Within LAK with a full core hole on r2SCAN geometries, an O atom (neighbours Zn at 2.01 Å (which has 4 O), Zn at 2.02 Å (4 O), In at 2.09 Å (6 O), In at 2.57 Å (6 O)) in amorphous InGaZnO4 of low density (4.75 g/cm³) (defect-free, quenched sample 7, 1 eV broadening, energy scale calibrated to ZnO's measured peak) (remark: not checked against measurements; a learned potential made the glass) is found to have a peak cross-section of the O K-edge absorption (1st of 2 peaks) of 1.22 Mb and a peak cross-section of the O K-edge absorption (2nd of 2 peaks) of 0.43 Mb.

Within ωB97X-D3(BJ), the reactant complex of the gas-phase ligand exchange Ir(Me-amd)(CO)2 + SiH2Cl2 → IrCl(CO)2 + SiH2ClN(C(CH3)(NCH3))(CH3) (singlet; Me-amd: N,N'-dimethylacetamidinate) is found to have a Ir-N distance (bond that the reaction breaks) of 2.08 Å, a Ir-N Mayer bond order (bond that the reaction breaks) of 0.99, a Si-Cl distance (bond that the reaction breaks) of 2.06 Å, a Si-Cl Mayer bond order (bond that the reaction breaks) of 1.11, a Ir-Cl distance (bond that the reaction forms) of 4.93 Å and a Ir-Cl Mayer bond order (bond that the reaction forms) of 0.00.

Pt(Mg) in B1 magnesium oxide (charge -2, atom: Mg with 4 O at 1.98 to 2.17 Å and 1 Pt at 2.34 Å, 2.3 Å from the defect) was studied in r²SCAN, where its Bader charge of Mg (ground state) equals 1.62 e and its change in the Bader charge of Mg (from the perfect crystal) equals -0.05 e.

the reaction 2 Ta(CH3)3Cl2(g) + 13/4 [AlH(CH3)2]2(g) → Ta2Al(s) + 3/2 Al(CH3)3(g) + 4 Al(CH3)2Cl(g) + 13/2 CH4(g) was studied in ωB97M(2) with measured sublimation enthalpies and rev-vdW-DF2's formation energy of the solid (remark: the same calculation in ωB97M-V missed its lab check), where its reaction enthalpy at 298 K equals -5.39 eV.

Au(Ge) in orthorhombic germanium selenide (chemical potentials referenced to the elemental phases) was studied in rev-vdW-DF2 with HSE06 band edges (remark: not checked against measurements), where its formation energy with Fermi level in mid gap equals 1.08 eV and its most stable charge with Fermi level in mid gap equals -1 e.

Within optB86b-vdW on r2SCAN geometries, dissolved Pt in Zr (P63/mmc) (remark: the same calculation in r2SCAN missed its lab check on differences between solutes) is found to have an equilibrium activation energy of diffusion by vacancies, from its most stable site of 2.94 eV.

Within PW6B95-D3(BJ)//ωB97X-D3(BJ), the gas-phase ligand exchange GaH2(C2H5) + SiH4 → GaH3 + SiH3CH2CH3 (remark: not checked against measurements) is found to have a reaction enthalpy at 298 K of -10.2 kJ/mol.

the SiH3N(CH3)2* → N(CH3)2* + SiH3* step on Si-terminated tetragonal-phase MoSi2(112) at an Cl pre-coverage of 8.1 nm⁻² (1.24 nm² surface supercell) was studied in r2SCAN+rVV10//rev-vdW-DF2 (remark: the same calculation in rev-vdW-DF2 missed its lab check on clean surfaces' barriers; the layer has a lower arrangement that the search missed; the surface itself rearranges; the layer rearranges into a higher form than its reference, and a lower one may exist; may include a further rebuilding of the surface), where its energy of the transition state relative to the gas-phase reactant equals 2.92 eV.

Within HISS, the (v(N)–v(Al)) defect complex in 2H-aluminum nitride (total spin moment of 0 μB in the +2 charge state and 1 μB in the +1 charge state) (remark: the spin is unsure; may be a broken-symmetry spin state; such barriers missed their lab check, and real ones can be far lower) is found to have a Marcus capture barrier (hole capture at charge +1) of 0.19 eV.

the reaction Co(iPr-dad)2* → Co(CH3CH(CH3)NCHCNCH(CH3)CH3)(iPr-dad)* + H* on Si-terminated CoSi2(111) precovered with 2.0 N(CH3)2 per nm² (1.49 nm² cell, iPr-dad: 1,4-diisopropyl-1,4-diazabutadiene) was studied in harmonic transition-state theory on rev-vdW-DF2 (remark: this method missed its lab check on clean surfaces' barriers; the barrier may be too high, as the path starts above the reactants' lowest state; any barrier to entering the layer is left out; may be too fast, as any rise to the separated fragments isn't counted), where its log10 of the reaction probability per collision from the gas (300 °C, if the layer doesn't block it) equals -4.6.

the bond-breaking step HCOOH* → CHOH* + O* on fluorine-precovered rhodium (111), 9.9 F nm⁻² (1.01 nm² surface supercell) was studied in optB88-vdW//rev-vdW-DF2 (remark: not checked against measurements), where its reaction energy (each species adsorbed separately) equals 0.98 eV.

The (v(Ga)–Be(Ga)) defect complex in hexagonal gallium nitride (most stable configuration of each charge state) was studied in DD-r2SCAN (remark: the spin is unsure; not checked against measurements), where its lowest principal value of the elastic dipole (positive if it expands the crystal) (charge -1, Fermi level at the valence band top) equals -6.3 eV, its middle principal value of the elastic dipole (positive if it expands the crystal) (charge -1, Fermi level at the valence band top) equals -3.9 eV and its highest principal value of the elastic dipole (positive if it expands the crystal) (charge -1, Fermi level at the valence band top) equals -2.5 eV.

Within PBEsol on HSE06 geometries, the (v(O)–Sc(Zr)) defect complex in monoclinic zirconia (P2_1/c, No. 14) (charge +2, spin 1/2, on the O site with 3 Zr at a mean 2.09 Å, about C1 symmetry, nucleus: Zr with 7 O at 2.05 to 2.36 Å, 2.36 Å from the atom with the most spin) (remark: the isotropic part lacks core polarization) is found to have an axial ⁹¹Zr hyperfine coupling b (A∥ = a + 2b) of -0.80 MHz.

the reaction Ni(CH2CHCH2)2* → Ni(CH2CHCH2)(CH2CHCH)* + H* on Si-terminated NiSi2(111) precovered with 5.2 I per nm² (1.15 nm² cell) was studied in RPBE//rev-vdW-DF2, where its energy of the transition state relative to the gas-phase reactant equals 1.55 eV and its energy of the transition state less that on the clean surface, both relative to the gas equals 1.66 eV.

Within harmonic transition-state theory on RPBE//rev-vdW-DF2, Cl transfer from adsorbed Si2Cl6 to the surface, leaving adsorbed SiCl2SiCl3, on Si-terminated C54-TiSi2(111) already bearing 8.8 CH3 per square nanometer (1.36 nm² surface supercell) (remark: the surface itself rearranges; may include a further rebuilding of the surface; the barrier may be too low, as DFT didn't follow the whole path; may be too fast, as any rise to the separated fragments isn't counted) is found to have a log10 of the reaction probability per collision from the gas (300 °C, if the layer doesn't block it) of -28.9.

Within r2SCAN+rVV10, Si-doped polar orthorhombic Hf0.25Zr0.75O2 (Pca2₁) with Si on 6.25% of cation sites (0 GPa, Zr23Hf7Si2O64 quasirandom supercell, single configuration) (remark: not checked against measurements; a more distorted form of the stress-free polar phase is lower) is found to have a calculated band gap (counting any defect levels) of 4.42 eV.